DFT results

ordered Ga0.5Al0.5Se in P-6m2, hexagonal by HSE06+D3 → elastic modulus C33 22.02 GPa, elastic modulus C44 4.79 GPa, Poisson's ratio from the Hill-averaged bulk and shear moduli 0.251
Ga2Al5As4Bi3 in R3m, rhombohedral, at the lattice parameters of Ga2Al5P4Bi3 by PBEsol → elastic modulus C33 131.4 GPa, elastic modulus C44 23.07 GPa, Poisson's ratio from the Hill-averaged bulk and shear moduli 0.330, longitudinal sound velocity v_l (polycrystalline) 4.355 km/s, transverse sound velocity v_t of the polycrystalline aggregate 2.192 km/s, Debye temperature Θ_D from the average sound velocity 251.1 K
AlAg6Ni in P4/mmm, tetragonal by r2SCAN → elastic modulus C33 142.1 GPa, elastic modulus C44 52.63 GPa, Poisson's ratio from the Hill-averaged bulk and shear moduli 0.372
Bi2Sr5OSe in P4/mmm, tetragonal by PBEsol → elastic modulus C33 81.64 GPa, elastic modulus C44 21.54 GPa, Poisson's ratio from the Hill-averaged bulk and shear moduli 0.234, longitudinal sound velocity v_l (polycrystalline) 3.707 km/s, transverse sound velocity v_t of the polycrystalline aggregate 2.184 km/s, Debye temperature Θ_D from the average sound velocity 228.7 K
YFe2C2 in I4/mmm by r2SCAN → elastic modulus C33 239.9 GPa, elastic modulus C44 63.68 GPa, Poisson's ratio from the Hill-averaged bulk and shear moduli 0.274, longitudinal sound velocity v_l (polycrystalline) 6.744 km/s, transverse sound velocity v_t of the polycrystalline aggregate 3.763 km/s, Debye temperature Θ_D from the average sound velocity 557.3 K
KSrSb in P4/nmm by PBEsol → elastic modulus C33 28.70 GPa, elastic modulus C44 3.07 GPa, median ħω of optical transitions 3.102 eV, Poisson's ratio from the Hill-averaged bulk and shear moduli 0.333, longitudinal sound velocity v_l (polycrystalline) 2.745 km/s, transverse sound velocity v_t of the polycrystalline aggregate 1.373 km/s
Li4SnS4 in I-42m by r2SCAN → elastic modulus C33 23.03 GPa, elastic modulus C44 12.74 GPa, Poisson's ratio from the Hill-averaged bulk and shear moduli 0.273, longitudinal sound velocity v_l (polycrystalline) 4.152 km/s, transverse sound velocity v_t of the polycrystalline aggregate 2.320 km/s, Debye temperature Θ_D from the average sound velocity 275.0 K
Al3Ru4Nb in P4/mmm, tetragonal by PBEsol → elastic modulus C33 391.8 GPa, elastic modulus C44 107.8 GPa, Poisson's ratio from the Hill-averaged bulk and shear moduli 0.289, longitudinal sound velocity v_l (polycrystalline) 6.661 km/s, transverse sound velocity v_t of the polycrystalline aggregate 3.631 km/s, Debye temperature Θ_D from the average sound velocity 503.2 K
MoZr3C4 in R-3m, rhombohedral by r2SCAN → elastic modulus C33 486.9 GPa, elastic modulus C44 195.1 GPa, Poisson's ratio from the Hill-averaged bulk and shear moduli 0.213, longitudinal sound velocity v_l (polycrystalline) 8.428 km/s, transverse sound velocity v_t of the polycrystalline aggregate 5.091 km/s, Debye temperature Θ_D from the average sound velocity 726.3 K
BiBa2Br in R-3m, rhombohedral, at the lattice parameters of Ba2BiI by HSE06 → elastic modulus C33 20.62 GPa, elastic modulus C44 5.25 GPa, Poisson's ratio from the Hill-averaged bulk and shear moduli 0.284, longitudinal sound velocity v_l (polycrystalline) 2.187 km/s, transverse sound velocity v_t of the polycrystalline aggregate 1.202 km/s, Debye temperature Θ_D from the average sound velocity 110.2 K
Sc3Au2Zn in P4/mmm by PBEsol → elastic modulus C33 127.4 GPa, elastic modulus C44 60.23 GPa, Poisson's ratio from the Hill-averaged bulk and shear moduli 0.324, longitudinal sound velocity v_l (polycrystalline) 4.237 km/s, transverse sound velocity v_t of the polycrystalline aggregate 2.161 km/s, Debye temperature Θ_D from the average sound velocity 272.2 K
Mg3BeN2O in P4/mmm by HSE06 → elastic modulus C33 341.0 GPa, elastic modulus C44 45.33 GPa, Poisson's ratio from the Hill-averaged bulk and shear moduli 0.269, longitudinal sound velocity v_l (polycrystalline) 9.007 km/s, transverse sound velocity v_t of the polycrystalline aggregate 5.066 km/s, Debye temperature Θ_D from the average sound velocity 774.1 K
VRh8 in I4/mmm by PBEsol → elastic modulus C33 442.6 GPa, elastic modulus C44 210.3 GPa, Poisson's ratio from the Hill-averaged bulk and shear moduli 0.258, longitudinal sound velocity v_l (polycrystalline) 6.519 km/s, transverse sound velocity v_t of the polycrystalline aggregate 3.722 km/s, Debye temperature Θ_D from the average sound velocity 518.5 K
Cu3Pt4 in I4/mmm, tetragonal by r2SCAN → elastic modulus C33 240.9 GPa, elastic modulus C44 95.43 GPa, Poisson's ratio from the Hill-averaged bulk and shear moduli 0.356, longitudinal sound velocity v_l (polycrystalline) 4.327 km/s, transverse sound velocity v_t of the polycrystalline aggregate 2.046 km/s, Debye temperature Θ_D from the average sound velocity 286.5 K
Ti3Se2Te4 in P-3m1, trigonal by r2SCAN+D3(BJ) → elastic modulus C33 37.66 GPa, elastic modulus C44 16.21 GPa, Poisson's ratio from the Hill-averaged bulk and shear moduli 0.222
FeV3Ti2 in R-3m, rhombohedral by r2SCAN → elastic modulus C33 270.2 GPa, elastic modulus C44 74.71 GPa, Poisson's ratio from the Hill-averaged bulk and shear moduli 0.342, longitudinal sound velocity v_l (polycrystalline) 6.669 km/s, transverse sound velocity v_t of the polycrystalline aggregate 3.271 km/s, Debye temperature Θ_D from the average sound velocity 453.6 K